compound, symmetry, case, method, remark, result
SrLu2O4, Cmcm, -, Boltzmann equation in r2SCAN, -, "r2SCAN BTE coherent share of κ_lat at 300 K 3.70 %; highest-to-lowest directional ratio of lattice thermal conductivity κl at 300 K obtained by solving the BTE with r2SCAN force constants 1.96; minimum over directions of the r2SCAN lattice thermal conductivity (LTC) at 300 K 6.30 W m⁻¹ K⁻¹; mean ratio of phonon line width to phonon frequency at 300 K (DFT-BTE, r2SCAN) 1.93 %; BTE-calculated mean phonon thermal conductivity κph at 300 K using the r²SCAN functional 8.91 W m⁻¹ K⁻¹"
TbAlB4, "P6/mmm, no. 191", -, "phonons alone in r2SCAN, at 300 K", -, electronic mean free path ℓ at T = 300 K calculated with r²SCAN 8.3 nm
ZnW6O12, "R-3, no. 148", -, DFT (r2SCAN), -, shear modulus G 80 GPa; Young's modulus of elasticity 199 GPa
Zn2AuInTe4, "Pc, no. 7", -, r2SCAN+rVV10, -, E_f -0.38 eV per atom
Cu7TlS, "P4/nmm, no. 129", -, "a learned potential, on a structure that the potential relaxed and DFT didn't", -, "V_MLIP (MLIP-relaxed geometry, not DFT-relaxed) 14.27 Å³ per atom; E_f (MLIP energy and geometry, not DFT-relaxed) -0.075 eV per atom; MLIP energy above competing phases (MLIP-relaxed structure, no DFT relaxation) 30 meV atom⁻¹"
SnBiPS, "Pmn21, no. 31", -, hybrid DFT (HSE06), -, calculated Eg^dir 0.89 eV
ZnAl3GeN5, "Cm, no. 8", -, DFT (r2SCAN), -, E_f -1.06 eV per atom
AgRh3As2Se6, "P1, no. 1", -, r2SCAN+rVV10, -, E_f -0.46 eV per atom
Ca4SnO5, I4, -, r2SCAN+rVV10, -, bulk modulus 105 GPa
BaTiSi2O7, P4bm, (201) surface, DFT (r2SCAN), perhaps lowered by a distortion, surface energy per unit area 1.21 J/m²
Sc3HfN4, "Pm-3m, no. 221", -, DFT (PBEsol), -, bulk modulus 235 GPa
Ta3V3C, "Fd-3m, no. 227", -, DFT (PBEsol), -, magnetic moment 0.00 μB per atom
PtGe2S2, "R-3, no. 148", -, r2SCAN+rVV10, -, bulk modulus 85 GPa
Zr3TaN4, R-3m, -, DFT (r2SCAN), -, magnetic moment 0.00 μB per atom
PtSiS, "R3m, no. 160", -, r2SCAN+D4, -, shear modulus G 50 GPa; Young's modulus of elasticity 135 GPa
Rb4NaLu3Ta2O12, P21, -, r2SCANh, -, calculated Eg^dir 4.88 eV; mass density 6.51 g/cm^3